- orthorhombic ScCoSn (Pnma), without spin polarization: DFT-r2SCAN cell volume per atom 18.0 Å³ per atom
- NaSn2P2 (R-3m): vdW-DF3-opt2 cell volume per atom 24.0 Å³ per atom
- LuCo8O4(PO4)3F4 (P1): r²SCAN+U cell volume per atom 11.5 Å³ per atom
- trigonal Ti5Rh6In (P-3m1): r²SCAN+rVV10 cell volume per atom 15.0 Å³ per atom